Mg2Ir3Sb(10-10) surface (P-3m1, no. 164) (t_film = 3.8 Å) was studied in GGA-PBEsol, where its work function equals 3.9 eV.
Within HSE06 hybrid DFT, the (110) surface of PdAl2 (Fm-3m) (10.4 Å film) is found to have a work function of 4.5 eV.
Within GGA-PBEsol, RuIrCuAl(110) surface (P4mm, no. 99) (t_film = 4.0 Å) is found to have a work function of 5.0 eV.
Within r2SCAN meta-GGA, AgAl(110) surface (P4/mmm, no. 123) (t_film = 10.1 Å) is found to have a work function of 4.4 eV.
A (100)-oriented film of SrScHfPt2 (≈9-Å-thick layer) was studied in BEEF-vdW, where its work function equals 3.6 eV.
Within GGA-PBEsol, ScNiAl(10-10) surface (P-62m, no. 189) (t_film = 17.7 Å) is found to have a work function of 3.6 eV.
SrRh2Sn2(101) surface (I4/mmm, no. 139) (t_film = 12.3 Å) was studied in r2SCAN+SOC, where its work function equals 4.2 eV.
Within HSE06 hybrid DFT, Zr2TiAu(110) surface (P4/mmm, no. 123) (t_film = 8.8 Å) is found to have a work function of 3.9 eV.
Au4Ag4Sn(110) surface (I4/mmm, no. 139) (t_film = 6.3 Å) was studied in HSE12s, where its work function equals 4.4 eV.
W3Ag2(110) surface (C2/m, no. 12) (t_film = 8.4 Å) was studied in GGA-PBEsol, where its work function equals 5.0 eV.
ε-Ti2N(110) surface (t_film = 10.4 Å) was studied in HSE06 hybrid DFT, where its work function equals 3.6 eV.
Within GGA-PBEsol, Cr3N2(0001) surface (R-3c, no. 167) (t_film = 9.4 Å) is found to have a work function of 5.7 eV.
Within r2SCAN+SOC, TiPd2(001) surface (I4/mmm, no. 139) (t_film = 12.9 Å) is found to have a work function of 4.6 eV.
Within HSE06 hybrid DFT, In3Sn(100) surface (I4/mmm, no. 139) (t_film = 7.0 Å) is found to have a work function of 4.2 eV.
PdNiTe(010) surface (Pnma, no. 62) (t_film = 5.6 Å) was studied in DFT-LDA, where its work function equals 4.7 eV.
Within HISS, XA-type Fe2CoSi(110) surface (t_film = 5.9 Å) is found to have a work function of 4.7 eV.
SrNi2Ge2(101) surface (I4/mmm, no. 139) (t_film = 15.3 Å) was studied in HISS, where its work function equals 4.3 eV.
A (110)-oriented film of MoO2 (thickness ≈ 10 Å, S substituted for the outermost O) was studied in HISS, where its work function equals 5.3 eV.
Cu3Sn(100) surface (I4/mmm, no. 139) (t_film = 3.8 Å) was studied in r2SCAN+SOC, where its work function equals 4.4 eV.
A (110)-oriented film of PtAg (approx. thickness: 8 Å, orientation: {100} (parent cubic basis), substitution: Au for outermost Ag) was studied in r2SCAN meta-GGA, where its work function equals 5.3 eV.
LiTaCoGa(110) surface (F-43m, no. 216) (t_film = 4.1 Å) was studied in GGA-PBEsol, where its work function equals 3.4 eV.
Within DFT-LDA, LaPdGaAl(11-20) surface (R3m, no. 160) (t_film = 4.2 Å) is found to have a work function of 4.0 eV.
Within HSE06 hybrid DFT, HfAsP(100) surface (P4/nmm, no. 129) (t_film = 10.7 Å) (remark: doubtful) is found to have a work function of 4.4 eV.
Within DFT-LDA, CaNiCN(100) surface (P4/nmm, no. 129) (t_film = 8.6 Å) is found to have a work function of 3.2 eV.
Within rev-vdW-DF2, beta-Nb2C(10-10) surface (P-31m, no. 162) (t_film = 15.6 Å) is found to have a work function of 3.9 eV.
Ti3IrRh2(110) surface (P4/mmm, no. 123) (t_film = 8.2 Å) was studied in r2SCAN meta-GGA, where its work function equals 4.4 eV.
Within GGA-PBEsol, HfAuN(100) surface (I4/mmm, no. 139) (t_film = 7.7 Å) is found to have a work function of 3.9 eV.
Within HSE06 hybrid DFT, Sr3YZn4(110) surface (P4/mmm, no. 123) (t_film = 13.2 Å) is found to have a work function of 3.0 eV.
Within HSE06 hybrid DFT, the (110) surface of La8AgCu2 (C2/m) (14.8 Å film) is found to have a work function of 2.7 eV.
Within rMS-RPBEl, the (10-10) surface of YZrP2 (R-3m) (6.6 Å film) is found to have a work function of 3.6 eV.
Within r2SCAN+rVV10, LaRhNiAl2(100) surface (P4/nmm, no. 129) (t_film = 8.5 Å) is found to have a work function of 3.8 eV.
A (100)-oriented film of Rh5Ge3 (thickness ≈ 14 Å, Au substituted for the outermost Rh) was studied in GGA-PBEsol, where its work function equals 4.7 eV.